First-principles data

When the (110) surface of Ga3P2As (Cmc21) (11.4 Å film) is calculated with HSE06@PBE, the computed energy band gap is 2.02 eV.